Within AM05, Cr2AgS4 [Fd-3m] (up-up-down-down antiferromagnetic order) is found to have a largest single-site spin moment (m_max) of 2.628 μB and an energy relative to the ferromagnetically initialized state of 114.2 meV per Cr atom.

Au2CdGeTe4 [Amm2] was studied in BEEF-vdW, where its calculated E_gap equals 0.00 eV.

Within r2SCAN, InRuO3 [Pnma] is found to have a formation energy from the elements of -1.34 eV atom⁻¹.

Ru2Pt7 [P-31m] was studied in PBEsol, where its mean density of states in a window of roughly ±0.2 eV centred on E_F equals 1.460 states/eV per atom, its G_H equals 107.4 GPa, its VRH-averaged elastic modulus E equals 287.9 GPa, its stiffness matrix element C11 equals 447.3 GPa, its stiffness matrix element C12 equals 243.1 GPa and its stiffness matrix element C13 equals 209.8 GPa.

Ag5Al4 [P-1] was studied in EAM (force field), where its lowest optical-branch frequency at the BZ center (negative for an imaginary mode) equals 61.95 cm^-1.

Mg4Pt3In [P4/mmm] was studied in HSE06, where its mean density of states in a window of roughly ±0.2 eV centred on E_F equals 0.270 states/eV per atom.

Within r2SCAN, SrCa2MoN4 [Pmn21] (remark: doubtful) is found to have an electron effective mass m* of 1.39 m0.

Within PBEsol, CoGaGe [P4/nmm] ((001) biaxial strain, ε = +1.2%) is found to have a length of lattice vector a of 3.967 Å, a lattice constant c of 5.420 Å, a mass per unit volume of 7.837 g/cm³, a ⟨d_NN⟩ of 2.455 Å, a minimum distance from Ge to its nearest neighbors of 2.443 Å and a largest Ge–ligand distance in the first coordination shell of 2.941 Å.

Ti15Al6Bi2As [Fmmm] was studied in r²SCAN+D3(BJ)+SOC, where its mean density of states in a window of roughly ±0.4 eV centred on E_F equals 0.817 states/eV per atom.

B2 NiAl [Pm-3m] was studied in r2SCAN, where its mean density of states in a window of roughly ±0.2 eV centred on E_F equals 0.404 states/eV per atom, its average v_F equals 7.497 10⁵ m/s, its G_H equals 84.03 GPa, its VRH-averaged elastic modulus E equals 218.8 GPa, its stiffness matrix element C11 equals 239.1 GPa and its stiffness matrix element C12 equals 156.8 GPa. As measured, NiAl (Pm-3m) has a shear modulus of 71.5 GPa (B2, 298 K), a Young's modulus of 190 GPa, a C11 of 204.6 GPa (single crystal) and a C12 of 143 GPa (B2, single crystal, 298 K).

Within CAM-B3LYP, Cs2LiCrH6 [P-3m1] is found to have a calculated E_gap of 8.07 eV.

Within HSE06, ZrCrIr6 [P4/mmm] (remark: doubtful) is found to have a volume of 14.6 Å³/atom.